DFT results

## Pt (111) on a LiYF4 (112) substrate
r²SCAN+rVV10 results
interfacial distance: 2.27 Å

## Cmce Ba5Sb4(201) on F-43m HoAuSn(110), fit 2
r²SCAN+rVV10 with HSE06 band edges results
remark: 4f levels left out
E_v(Ba5Sb4) - E_v(HoAuSn): -0.932 eV
E_c(Ba5Sb4) - E_c(HoAuSn): -0.258 eV